Computed values

Q: What does r²SCAN+rVV10 give for CdI (space group #58)?
A: The ρ$_{calc}$ is 5.73 g/cm3 and the E$_{coh}$ per atom is 1.86 eV/atom.

Task: estimate the r²SCAN result for ScTiSbO$_6$ (space group #149).
Answer: ρ$_{calc}$ 5.01 g/cm3, decomposition energy ΔE$_d$ (compound minus competing phases) 58 meV atom⁻¹ and E$_{coh}$ per atom 5.88 eV/atom

Q: What does r²SCAN give for AlZnP₂N₅ (space group Cm)?
A: The ρ$_{calc}$ is 3.84 g/cm3, the decomposition energy ΔE$_d$ (compound minus competing phases) is 119 meV atom⁻¹ and the E$_{coh}$ per atom is 4.66 eV/atom.

Q: What does r²SCAN give for TiNbN$_2$ (space group #194)?
A: The ρ$_{calc}$ is 6.94 g/cm3, the decomposition energy ΔE$_d$ (compound minus competing phases) is 43 meV atom⁻¹, the E$_{coh}$ per atom is 6.76 eV/atom and the DOS(E$_F$) is 0.56 per eV per atom.

Q: What does r²SCAN give for CsRbCdSiSe$_4$ (space group #29)?
A: The ρ$_{calc}$ is 4.32 g/cm3, the decomposition energy ΔE$_d$ (compound minus competing phases) is 34 meV atom⁻¹ and the E$_{coh}$ per atom is 3.20 eV/atom.

Q: What does r²SCAN+U give for BaCu$_2$Ge$_2$O$_7$ (space group #62)?
A: The ρ$_{calc}$ is 5.19 g/cm3 and the decomposition energy ΔE$_d$ (compound minus competing phases) is -7 meV atom⁻¹.

Task: estimate the r²SCAN result for Si$_3$P$_4$ (space group #11).
Answer: ρ$_{calc}$ 1.65 g/cm3, decomposition energy ΔE$_d$ (compound minus competing phases) 52 meV atom⁻¹ and E$_{coh}$ per atom 4.06 eV/atom

In the lab, MnS (F-43m) shows a density of 3.3 g/cm³ (β, cubic, 298 K). In the lab, MnS (Fm-3m) shows a cohesive energy of 4.03 eV per atom.
Q: What does r²SCAN+rVV10 give for beta-MnS (space group F-43m)?
A: The ρ$_{calc}$ is 3.45 g/cm3, the decomposition energy ΔE$_d$ (compound minus competing phases) is -66 meV atom⁻¹ and the E$_{coh}$ per atom is 4.37 eV/atom.

When Mg3Bi2 (P-3m1) is measured, the density is 5.945 g/cm³ (298 K).
Q: What does r²SCAN give for Mg$_3$Bi$_2$ (space group #137)?
A: The ρ$_{calc}$ is 5.20 g/cm3, the decomposition energy ΔE$_d$ (compound minus competing phases) is -96 meV atom⁻¹ and the E$_{coh}$ per atom is 2.27 eV/atom.

Q: What does r²SCAN give for Sc$_2$Hf$_5$O$_{13}$ (space group #146)?
A: The ρ$_{calc}$ is 8.76 g/cm3, the decomposition energy ΔE$_d$ (compound minus competing phases) is 51 meV atom⁻¹ and the E$_{coh}$ per atom is 7.60 eV/atom.

Q: What does r²SCAN+rVV10 give for Li$_6$Zn$_2$In$_4$Ga$_8$Se$_{12}$S$_5$ (space group #164)?
A: The ρ$_{calc}$ is 4.52 g/cm3, the decomposition energy ΔE$_d$ (compound minus competing phases) is 39 meV atom⁻¹ and the E$_{coh}$ per atom is 3.45 eV/atom.

Task: estimate the r²SCAN result for Li$_{13}$Cr$_3$Mn$_2$Si$_{10}$HF$_{10}$ (space group #99).
Answer: ρ$_{calc}$ 3.50 g/cm3, decomposition energy ΔE$_d$ (compound minus competing phases) 62 meV atom⁻¹, E$_{coh}$ per atom 4.15 eV/atom and DOS(E$_F$) 0.14 per eV per atom

Q: What does r²SCAN+U give for Mn$_3$Ta$_2$O$_8$ (space group #88)?
A: The ρ$_{calc}$ is 6.96 g/cm3 and the decomposition energy ΔE$_d$ (compound minus competing phases) is 24 meV atom⁻¹.

Q: What does r²SCAN+rVV10 give for Tl$_2$PbS$_2$ (space group #166)?
A: The ρ$_{calc}$ is 7.96 g/cm3, the decomposition energy ΔE$_d$ (compound minus competing phases) is 3 meV atom⁻¹ and the E$_{coh}$ per atom is 3.31 eV/atom.

Q: What does r²SCAN give for ScZrNb$_4$Cu$_3$ (space group #129)?
A: The ρ$_{calc}$ is 7.68 g/cm3, the decomposition energy ΔE$_d$ (compound minus competing phases) is 20 meV atom⁻¹, the E$_{coh}$ per atom is 5.32 eV/atom and the DOS(E$_F$) is 0.88 per eV per atom.

Task: estimate the r²SCAN+rVV10 result for K$_2$Te$_2$ (space group #55).
Answer: ρ$_{calc}$ 3.96 g/cm3, decomposition energy ΔE$_d$ (compound minus competing phases) 21 meV atom⁻¹ and E$_{coh}$ per atom 2.71 eV/atom

Task: estimate the r²SCAN result for Mg$_{11}$N (space group #164).
Answer: ρ$_{calc}$ 1.87 g/cm3, decomposition energy ΔE$_d$ (compound minus competing phases) 38 meV atom⁻¹, E$_{coh}$ per atom 2.12 eV/atom and DOS(E$_F$) 0.31 per eV per atom

Q: What does r²SCAN give for BeSnP$_2$ (space group #115)?
A: The ρ$_{calc}$ is 3.93 g/cm3 and the E$_{coh}$ per atom is 3.74 eV/atom.

Q: What does r²SCAN+rVV10 give for K$_3$CuO$_2$F$_2$ (space group #71)?
A: The ρ$_{calc}$ is 3.05 g/cm3, the decomposition energy ΔE$_d$ (compound minus competing phases) is 37 meV atom⁻¹ and the E$_{coh}$ per atom is 3.82 eV/atom.

Q: What does r²SCAN give for Sn5TeS4 (space group Pnma)?
A: The ρ$_{calc}$ is 5.12 g/cm3, the decomposition energy ΔE$_d$ (compound minus competing phases) is 19 meV atom⁻¹ and the E$_{coh}$ per atom is 3.46 eV/atom.

In experiments on TlPF6 (cubic, Fm-3m), the density is 4.6 g/cm³.
Task: estimate the r²SCAN+rVV10 result for TlPF$_6$ (space group #166).
Answer: ρ$_{calc}$ 5.10 g/cm3, decomposition energy ΔE$_d$ (compound minus competing phases) 6 meV atom⁻¹ and E$_{coh}$ per atom 4.11 eV/atom

Task: estimate the r²SCAN result for HgZnTe$_2$ (space group #122).
Answer: ρ$_{calc}$ 6.81 g/cm3, decomposition energy ΔE$_d$ (compound minus competing phases) 5 meV atom⁻¹ and E$_{coh}$ per atom 2.00 eV/atom

Q: What does PBEsol give for ThRu$_2$Os$_2$As$_{10}$P$_2$ (space group #12)?
A: The ρ$_{calc}$ is 9.03 g/cm3 and the decomposition energy ΔE$_d$ (compound minus competing phases) is 17 meV atom⁻¹.

Task: estimate the r²SCAN result for AlRhO$_3$ (space group #194).
Answer: ρ$_{calc}$ 6.04 g/cm3, decomposition energy ΔE$_d$ (compound minus competing phases) -18 meV atom⁻¹ and E$_{coh}$ per atom 5.63 eV/atom